[r2SCAN] LiTlMg₆O₈ (space group Fm-3m): total magnetic moment per atom = 0.00 μ_B/atom